Calculated properties

Calculations on monoclinic BaCl$_{2}$·2H$_{2}$O in P2$_{1}$/c, monoclinic with r2SCAN yield an occupation n_3p per Cl atom of 5.7 and a centre of gravity of the occupied Cl 3p states with respect to the top of the valence band of -0.63 eV.
Calculations on monoclinic Ba$_{2}$O$_{5}$S in C2/m, monoclinic with r2SCAN yield an avg. Bader charge (Ba) of 1.59 e, an avg. Bader charge (S) of 4.05 e and an avg. Bader charge (O) of -1.44 e.
Calculations on rock-salt lanthanum monoarsenide with r2SCAN+rVV10 yield a shear modulus G of 45.0 GPa, a modulus of elasticity of 112 GPa, a Poisson ratio of 0.24, a theoretical density of 6.03 g/cm^3, a bulk modulus of elasticity of 72.1 GPa and an elastic anisotropy (universal index) of 0.75. Experiment gives LaAs (Fm-3m) a bulk modulus of 92 GPa.
With r2SCAN, we obtain for tetragonal B$_{2}$CNi$_{2}$Th in I4/mmm, tetragonal an electronic DOS at the Fermi energy of 0.54 per eV per atom.
Calculations on tetragonal Mg$_{10}$PtBi$_{4}$ intermetallic in I4/m, tetragonal with r2SCAN+rVV10 yield a calculated minimum direct band gap of 0.59 eV and a calculated electronic band gap E$_{g}$ with SOC included of 0.18 eV.
Calculations on triclinic CaO$_{7}$P$_{2}$V in P$\bar{1}$, triclinic with r2SCAN+U yield a Ca-site V$_{zz}$ of 3.31 ×10²¹ V/m², a η of the EFG at Ca of 0.45, an absolute value of eQV_zz/h at the calcium nucleus of 3.26 MHz, a highest pure quadrupole resonance frequency of calcium of 0.684 MHz, a V-site V$_{zz}$ of -0.96 ×10²¹ V/m² and a η of the EFG at V of 0.42.
With r2SCAN+U, we obtain for monoclinic thallium chromium tin oxide (TlCr$_{2}$SnO$_{8}$) in C2/m, monoclinic an occupation n_6s per Tl atom of 1.9, a mean energy of the filled thallium 6s states measured from the Fermi level of -4.00 eV, an occupation n_6p per Tl atom of 0.4, a mean energy of the filled thallium 6p states measured from the Fermi level of -4.86 eV, an occupation n_3d per Cr atom of 3.9 and a mean energy of the filled chromium 3d states measured from the Fermi level of -5.65 eV.
Calculations on orthorhombic La$_{2}$YSc intermetallic in Pmmm, orthorhombic with r2SCAN yield a shortest La–Sc bond length of 3.44 Å and a shortest La–Y bond length of 3.60 Å.